DFT results

Compound	Space group	Case	Method	Remark	Magnetization M [μB per atom]	measured
trigonal titanium trichloride	P-31m	-	rev-vdW-DF2	-	0.25	-
NiAs-type chromium monotelluride	P63/mmc	-1% biaxial strain in the (0001) plane	LDA	-	1.72	unstrained CrTe (P63/mmc): saturation moment per atom = 1.2 μB
triclinic CrMgO5Ti	P-1	-	PBE+U	-	0.25	-
rhombohedral AlCl6Cr	R3	-	rev-vdW-DF2	-	0.38	-
cubic FePt	Pm-3m	-	PBEsol	not the ground state	1.68	FePt (L1_0, P4/mmm): saturation moment per atom = 1.7 μB (approximate value, magnetometry)
MnP-type iron monophosphide	-	+3% biaxial strain in the (010) plane	r2SCAN	-	0.00	-
cubic O3SrV	Pm-3m	at 12 GPa	r2SCAN	doubtful	0.19	-
orthorhombic AuCoFePd	Pmmm	-	PBE	-	1.28	-
hexagonal Co3GePd3Si2	P-6	-	PBEsol	-	0.19	-
rutile nickel fluoride	P42/mnm	-	RPBE	not the ground state	0.67	-
trigonal S9SeSn4V	P3m1	+1.2% biaxial strain in the (0001) plane	LDA	-	0.07	-
rhombohedral AgCrSeTe	R3m	-1.5% biaxial strain in the (0001) plane	optB88-vdW	-	0.75	-
hexagonal Co3Pd	P-6m2	-	WC	-	1.38	-
Ni3SO6	R3	+1.5% biaxial strain in the (0001) plane, other dimensions held	LDA+U	not the ground state	0.60	-
rhombohedral ErTe2Tl	R-3m	-	PW91	-	0.68	-
trigonal MnSeTeZn	P3m1	-	revTPSS	not the ground state	1.21	-
tetragonal Co3FeMnNi3	P4mm	-	PBEsol	-	1.52	-
hexagonal CoGeTi	P-62m	-	PBEsol	-	0.00	-
orthorhombic F6GaKMn	Imma	-	PBE+U	-	0.00	-
tetragonal As2Ni4V	P42/mnm	-	PBE	-	0.00	-
vanadium ditelluride	-	2D sheet	PBE	-	0.30	-
trigonal Fe2Ni	P-3m1	+1.5% biaxial strain in the (10-10) plane	revPBE	-	1.92	-
B2 CoFe	-	-	PBE	-	2.22	saturation moment per atom = 2.5 μB (0 K)
orthorhombic O6PbRu2Sr	Imm2	on the lattice of BaSrRu2O6	PBE	-	0.38	-